PBE gives γ′-Fe4C in Pm-3m (spins ferromagnetic) a volume of 10.7 Å³/atom.